Simulation summary

DFT (r2SCAN) predicts that the monoclinic InGaAsSb (0 1 0) surface [Cm] (6.5 Å slab) has a conduction band minimum below the vacuum level of 4.54 eV.
optB88-vdW predicts that gamma-pentaniobium trisilicide has a D(E) averaged from about 0.4 eV below to about 0.4 eV above E_F of 0.723 states/eV per atom.
hybrid DFT (HSE06) predicts that the In_{Ti} defect (site 1 of 2) in monoclinic niobium titanium oxide NbTi₃O₈ [C2/m] (1 in every 12 substituted) (remark: doubtful: the cells may differ in a second way, such as a distortion that only some of them made, so their differences needn't come from the stated change) has a substitution energy of 3.46 eV.
hybrid DFT (HSE06) gives the In_{Ga} defect (12-fold site) in cubic Y₄PtGa₁₂ intermetallic [Im3̄m] (1 in every 24 substituted) (remark: doubtful: it includes the strain energy of another functional's geometry) a substitution energy of 0.51 eV.
optB88-vdW predicts that the Cᵢ⁰ defect in trigonal hafnium zirconium aluminum carbide HfZr₃Al₂C₂ [P3m1] (calculated in a cell of 32 atoms) has a D(E) averaged from about 0.4 eV below to about 0.4 eV above E_F of 0.417 states/eV per atom.
DFT (r2SCAN) gives a neutral Si vacancy (site 2 of 5) in GeSi4 [I-4m2] (50-atom cell, Si-rich) a formation energy E_f of 4.05 eV.
DFT (PBEsol) gives the V_{K}⁰ defect in tetragonal potassium indium telluride KInTe₂ [I4/mcm] (32-atom supercell, elemental reference states) a formation energy E_f of 2.77 eV.
r2SCAN+SOC predicts that the rhombohedral Ti₂Nb₂C₃N (112̄0) surface [R3̄m] (4.6 Å slab) has a work function of 3.83 eV.
hybrid DFT (HSE06) predicts that the (100) surface of In3GaP4 [I-42m] (14.4 Å film) has a nearest-neighbor distance averaged over all atoms of 2.449 angstrom, a z_max − z_min of the slab's atomic positions of 14.38 angstrom and a minimum nearest-neighbour distance of 2.263 angstrom.
optB88-vdW predicts that the (0 1 0) surface of monoclinic Ba₃Au₄Cu₂ intermetallic [C2/m] (9.2 Å slab) (remark: doubtful: it includes the strain energy of another functional's geometry) has a surface energy per unit area of 1.01 J m-2.
hybrid DFT (HSE06) predicts that tetragonal rubidium sodium oxide RbNaO [P4/nmm] has a volume per atom of 18.0 Å³ per atom.
DFT (r2SCAN) gives Ni substituting for Si in Ta3Si2 [P4/mbm] (1 in 12) a lattice constant a of 6.679 angstrom, a lattice parameter c of 3.484 angstrom, an average distance from the impurity site to the 9 nearest atoms of 2.599 angstrom and an atomic volume change ΔΩ/Ω_0 of -0.490 %.